Computed values

| Compound | Symmetry | Method | Result |
|---|---|---|---|
| monoclinic Zn2HgK2SiTe6 | C2/c | r2SCAN | theoretical density 4.83 g/cm³; ΔE vs. competing phases 17 meV/atom; cohesive energy per atom 2.56 eV/atom |
| Ra6BaIr2Te2 | P-3m1 | r2SCAN+rVV10 | theoretical density 6.86 g/cm³; ΔE vs. competing phases 149 meV/atom; cohesive energy per atom 3.63 eV/atom; DOS at the Fermi level 0.71 per eV per atom |
| monoclinic Cu2Si2As3P | C2 | r2SCAN | theoretical density 4.65 g/cm³; ΔE vs. competing phases 51 meV/atom; cohesive energy per atom 3.72 eV/atom; DOS at the Fermi level 0.51 per eV per atom |
| ThCr2Si2-type Ni2SmAs2 | - | r2SCAN+rVV10 | theoretical density 8.63 g/cm³; ΔE vs. competing phases 25 meV/atom; DOS at the Fermi level 0.34 per eV per atom |
| La4Al3 | P6/mmm | PBEsol | theoretical density 5.71 g/cm³; ΔE vs. competing phases 71 meV/atom; DOS at the Fermi level 0.89 per eV per atom |
| triclinic ZrMg2Dy4GeO12 | P-1 | r2SCAN | theoretical density 7.57 g/cm³; ΔE vs. competing phases 32 meV/atom |
| trigonal Cu2YLuO4 | P-3m1 | r2SCAN | theoretical density 6.34 g/cm³; ΔE vs. competing phases 30 meV/atom; cohesive energy per atom 6.03 eV/atom |
| hexagonal TaSn2Se2 | P6_3/mmc | rev-vdW-DF2 | theoretical density 7.84 g/cm³; ΔE vs. competing phases 40 meV/atom; DOS at the Fermi level 0.55 per eV per atom |